First-principles data

Formula, Symmetry, Case, Functional, Remark, Result, lab value
ZrRuP, P-62m, on the lattice of TiRuP, rev-vdW-DF2, -, DOS within ~0.2 eV of EF 0.599 states/eV per atom, -
hexagonal Mo2Ga, #194, -, PBE, -, crystal density 9.379 g cm⁻³; average distance from each atom to its closest neighbor 2.612 Å; a-axis length 4.503 Å; unit-cell edge length c 5.275 Å; d_avg (Mo site to first-shell neighbours) 2.833 Å, -
SiGe, P63mc, "-4.5% biaxial strain in the (0001) plane, other dimensions held", GFN1-xTB (tight binding), -, calculated Eg 0.00 eV, "Si0.5Ge0.5 (alloy, amorphous): optical gap = 1.45 eV (film, hydrogenated a-Si,Ge:H, about 50 at.% Ge, glow discharge, Tauc plot)"
ordered In0.5Ga0.5S, -, free-standing 2D crystal, HSE06@PBE, -, calculated Eg 2.96 eV, -
GeSc2Te4, I-4m2, -, B3PW91, -, calculated Eg 1.12 eV, -
monoclinic ordered MoSe0.25S1.75, #8, +1.5% equibiaxial strain in (001), PBE+D3(BJ), -, distance from selenium to the furthest atom in its first coordination sphere 2.529 Å; strain along the (001) plane normal -0.569 %, -
Hf3TiO8, I-42m, -, revTPSS, doubtful: it includes the strain energy of another functional's geometry, formation enthalpy -3.38 eV atom⁻¹, -
tetragonal YAlO3, #140, under 16 GPa, PBEsol, -, a-axis length 5.059 Å; unit-cell edge length c 7.303 Å; crystal density 5.824 g cm⁻³; average distance from each atom to its closest neighbor 1.922 Å, "YAlO3 (perovskite, Pnma) at ambient pressure: density = 5.35 g/cm³ (from unit-cell volume)"
B2 ScCd, #221, -, SevenNet-0 (machine-learned potential), -, average volume per atom 22.3 Å³/atom, -
SrCaRu2O6, Amm2, +1.6% uniaxial strain along [001], AM05, -, calculated Eg 0.00 eV, -
hexagonal WVS4, #187, under uniaxial strain of -0.5% in the [1-100] direction, PBE+D3(BJ), -, total magnetic moment per atom 0.12 μB/atom, -
monoclinic Sc2CoRuO6, #12, -, PBE, -, DOS within ~0.2 eV of EF 0.391 states/eV per atom; spin polarization ratio near the Fermi energy -94.60 %; largest atomic spin magnetic moment 1.300 Bohr magnetons, -
trigonal Zr2Si4C3Ge3, #156, -, PET-OMAD-S (machine-learned potential), -, bulk modulus B0 106 GPa, -
SnWO5, Pmn21, -, PBE, -, electron effective mass 0.74 m_0, -
PdNi2, P63/mmc, -, PET-OMat-S (machine-learned potential), -, formation enthalpy 0.16 eV atom⁻¹, -
trigonal PtAuSn2, #164, -, r2SCAN, -, average volume per atom 21.5 Å³/atom, -